First-principles data

V2CoRu (space group P4/mmm) by HSE06 (remark: doubtful: the cells may be in different spin or electronic states, so their differences needn't come from the stated change) -> energy of mixing ΔE_mix (reference states: VRu and VCo, both in space group Pm-3m) -53.85 meV per atom
V4CoRu3 (space group Im-3m) by r²SCAN (remark: doubtful: the cells may be in different spin or electronic states, so their differences needn't come from the stated change) -> energy of mixing ΔE_mix (reference states: VRu and VCo, both in space group Pm-3m) -26.06 meV per atom